Computed values

formula	space group	case	method	result
Fe₂Co₂PdNi₃	Pmm2	-	PET-OMat-S (machine-learned potential)	ΔHf -0.04 eV/atom
orthorhombic PdS₂	-	-	r2SCAN+rVV10	lowest optical phonon frequency at Γ (imaginary shown as negative) 25.53 cm^-1
Sn₃GeO₈	C2/m	+1.5% (001) biaxial strain	PET-OMat-S (machine-learned potential)	energy relative to the unstrained structure 4.264 meV atom⁻¹; average of the two in-plane principal stresses (tension taken as positive) 3.741 GPa
Ti₃Ta₃C₄Si₂	P3m1	-	SevenNet-0 (machine-learned potential)	lowest optical phonon frequency at Γ (imaginary shown as negative) 48.66 cm^-1